With PBE0-D3(BJ)//ωB97X-D3(BJ), we obtain for the gas-phase electron-impact dissociative ionization PF4 + e⁻ → F⁺ + PF3 + 2e⁻ (remark: not checked against measurements) a thermodynamic threshold energy at 0 K of 19.90 eV.

With r²SCAN-D4//ωB97X-D3(BJ), we obtain for the gas-phase dissociative ionization e⁻ + GaH2(OH) → GaH(OH)⁺ + H + 2 e⁻ (remark: not checked against measurements) a thermodynamic threshold energy at 0 K of 10.64 eV.

With r²SCAN-D4//ωB97X-D3(BJ), we obtain for the gas-phase dissociative ionization e⁻ + WF5(NEtMe) → WF5 + NEtMe⁺ (rearranged) + 2 e⁻ (remark: not checked against measurements) a thermodynamic threshold energy at 0 K of 8.62 eV.

Calculations on the gas-phase dissociative ionization e⁻ + Bi(OMe)2 → Bi(OMe) + OCH3⁺ (rearranged) + 2 e⁻ with ωB97M-V//ωB97X-D3(BJ) (remark: not checked against measurements) yield a thermodynamic threshold energy at 0 K of 9.35 eV.

Calculations on the gas-phase dissociative electron attachment e⁻ + V(NEtMe)3 → V(NEtMe)2 + NEtMe⁻ with B2GP-PLYP-D3(BJ)//ωB97X-D3(BJ) (remark: not checked against measurements) yield a thermodynamic threshold energy at 0 K of 2.63 eV.

With B2GP-PLYP-D3(BJ)//ωB97X-D3(BJ), we obtain for e + CrO2I2 → O + CrOI2+ + 2e (dissociative ionization, gas phase) (remark: not checked against measurements; the double hybrid and the other functionals disagree; a ground state's spin is unsure) a thermodynamic threshold energy at 0 K of 15.92 eV.

Calculations on the dissociative attachment process e + MnO3Cl → O⁻ + MnO2Cl in the gas phase with PBE0-D3(BJ)//ωB97X-D3(BJ) (remark: not checked against measurements; the double hybrid and the other functionals disagree; a ground state's spin is unsure) yield a thermodynamic threshold energy at 0 K of 1.27 eV.

Calculations on the gas-phase dissociative electron attachment e⁻ + HfCl(OMe) → Hf(OMe) + Cl⁻ with r²SCAN-D4//ωB97X-D3(BJ) (remark: not checked against measurements; the spin-orbit correction may lower a closed shell slightly too much) yield a thermodynamic threshold energy at 0 K of 1.70 eV.

Calculations on the gas-phase electron-impact dissociative ionization CF3OCHF2 + e⁻ → F⁺ + CHF2OCF2 + 2e⁻ (parent molecule: difluoromethyl trifluoromethyl ether) with r²SCAN-D4//ωB97X-D3(BJ) yield a thermodynamic threshold energy at 0 K of 22.81 eV.

Calculations on dissociative electron ionisation of isolated PO(OH) (products: PO, OH⁺, 2 e⁻) with B2GP-PLYP-D3(BJ)//ωB97X-D3(BJ) (remark: not checked against measurements) yield a thermodynamic threshold energy at 0 K of 17.59 eV.

With ωB97M-V//ωB97X-D3(BJ), we obtain for the gas-phase dissociative ionization e⁻ + InMe2(SiCl3) → InMe(SiCl3)⁺ + CH3 + 2 e⁻ (remark: not checked against measurements) a thermodynamic threshold energy at 0 K of 9.03 eV.

Calculations on e + RuCl2Br → Cl + RuClBr+ + 2e (dissociative ionization, gas phase) with CCSD(T)//ωB97X-D3(BJ) (remark: not checked against measurements) yield a thermodynamic threshold energy at 0 K of 11.99 eV.

Calculations on the gas-phase dissociative ionization e⁻ + CoF(CO)3 → Co(CO)3⁺ + F + 2 e⁻ with ωB97M-V//ωB97X-D3(BJ) (remark: not checked against measurements; a ground state's spin is unsure) yield a thermodynamic threshold energy at 0 K of 11.20 eV.

Calculations on the gas-phase ion-pair formation e⁻ + TaOCl3 → TaCl3⁺ + O⁻ + e⁻ with CCSD(T)//ωB97X-D3(BJ) (remark: not checked against measurements) yield a thermodynamic threshold energy at 0 K of 14.37 eV.

With CCSD(T)//ωB97X-D3(BJ), we obtain for the gas-phase dissociative ionization e⁻ + VO(OiPr) → VO⁺ + OiPr + 2 e⁻ (remark: not checked against measurements; some of this molecule's thresholds have a large triples correction) a thermodynamic threshold energy at 0 K of 11.49 eV.

Calculations on the gas-phase ion-pair formation e⁻ + HiPr-fmd → iPr-fmd⁺ (rearranged) + H⁻ + e⁻ (parent molecule: N,N'-diisopropylformamidine) with PBE0-D3(BJ)//ωB97X-D3(BJ) (remark: not checked against measurements) yield a thermodynamic threshold energy at 0 K of 9.06 eV.

With r²SCAN-D4//ωB97X-D3(BJ), we obtain for dissociative electron attachment to gas-phase MoF2Cl3 yielding MoF2Cl2⁻ + Cl (remark: not checked against measurements) a thermodynamic threshold energy at 0 K of 0.26 eV.

With B2GP-PLYP-D3(BJ)//ωB97X-D3(BJ), we obtain for the gas-phase ion-pair formation e⁻ + ZrCl2(NEtMe) → ZrCl2⁻ + NEtMe⁺ (rearranged) + e⁻ (remark: not checked against measurements) a thermodynamic threshold energy at 0 K of 7.92 eV.

With PBE0-D3(BJ)//ωB97X-D3(BJ), we obtain for e + WO2F → O + WOF+ + 2e (dissociative ionization, gas phase) (remark: not checked against measurements) a thermodynamic threshold energy at 0 K of 15.79 eV.

Calculations on the gas-phase dissociative ionization e⁻ + Co(acac)2 → Co(acac) + acac⁺ (rearranged) + 2 e⁻ (acac: acetylacetonato) with r²SCAN-D4//ωB97X-D3(BJ) (remark: not checked against measurements) yield a thermodynamic threshold energy at 0 K of 12.94 eV.

With ωB97M-V//ωB97X-D3(BJ), we obtain for the gas-phase dissociative electron attachment e⁻ + LaCl2(OMe) → LaCl2 + OCH3⁻ (remark: not checked against measurements) a thermodynamic threshold energy at 0 K of 3.57 eV.

With CCSD(T)//ωB97X-D3(BJ), we obtain for the gas-phase reaction e + VCl → V⁺ + Cl + 2e (remark: not checked against measurements) a thermodynamic threshold energy at 0 K of 11.00 eV.

Calculations on Br–Cl bond scission on electron attachment to gas-phase BrCl giving Br⁻ and neutral Cl with CCSD(T)//ωB97X-D3(BJ) (remark: not checked against measurements) yield a thermodynamic threshold energy at 0 K of -1.14 eV.

Calculations on the gas-phase ion-pair formation e⁻ + Mo(O)H → MoH⁺ + O⁻ + e⁻ with PBE0-D3(BJ)//ωB97X-D3(BJ) (remark: not checked against measurements) yield a thermodynamic threshold energy at 0 K of 11.97 eV.

Calculations on the gas-phase electron-impact dissociative ionization SeOF2 + e⁻ → O⁺ + SeF2 + 2e⁻ with r²SCAN-D4//ωB97X-D3(BJ) (remark: not checked against measurements) yield a thermodynamic threshold energy at 0 K of 18.45 eV.

With ωB97M-V//ωB97X-D3(BJ), we obtain for the gas-phase dissociative ionization e⁻ + InMe(SH) → InMe⁺ + SH + 2 e⁻ (remark: not checked against measurements) a thermodynamic threshold energy at 0 K of 9.23 eV.

With B2GP-PLYP-D3(BJ)//ωB97X-D3(BJ), we obtain for the dissociative attachment process e + FeCl2(CO)3 → Cl⁻ + FeCl(CO)3 in the gas phase (remark: not checked against measurements; a ground state's spin is unsure) a thermodynamic threshold energy at 0 K of -1.38 eV.

With PBE0-D3(BJ)//ωB97X-D3(BJ), we obtain for the electron-induced ionization and fragmentation of an isolated Cu(OAc) molecule into atomic copper and a rearranged OAc⁺ ion (2 outgoing electrons) (remark: not checked against measurements) a thermodynamic threshold energy at 0 K of 11.04 eV.

With CCSD(T)//ωB97X-D3(BJ), we obtain for dissociative electron ionisation of isolated Ir(C2H4)(CO) (products: Ir(CO), C2H4⁺, 2 e⁻) (remark: not checked against measurements) a thermodynamic threshold energy at 0 K of 12.05 eV.

With r²SCAN-D4//ωB97X-D3(BJ), we obtain for the gas-phase dissociative ionization e⁻ + MoO2Cl2(OMe2) → MoO2Cl2⁺ + Me2O + 2 e⁻ (remark: not checked against measurements) a thermodynamic threshold energy at 0 K of 11.81 eV.

With ωB97M-V//ωB97X-D3(BJ), we obtain for the gas-phase ion-pair formation e⁻ + Ru(allyl)Br(CO)3 → Ru(allyl)Br(CO)2⁻ + CO⁺ + e⁻ (remark: not checked against measurements) a thermodynamic threshold energy at 0 K of 13.65 eV.

Calculations on the gas-phase dissociative electron attachment e⁻ + HfMe3 → HfMe2 + CH3⁻ with ωB97M-V//ωB97X-D3(BJ) (remark: not checked against measurements; the spin-orbit correction may lower a closed shell slightly too much) yield a thermodynamic threshold energy at 0 K of 3.00 eV.